DFT results

| formula | space group | method | result |
|---|---|---|---|
| gallium orthotantalate | F-43m, No. 216 | MS-B86bl | average volume per atom 25.3 Å^3/atom |
| PbHgSe2 | P3m1 | SOGGA11 | direction-averaged hole mass mh (harmonic mean) 1.059 mₑ; G_Hill 5.27 GPa; Young's modulus E in the Hill approximation 14.72 GPa; stiffness matrix element C11 36.87 GPa; stiffness matrix element C12 20.12 GPa |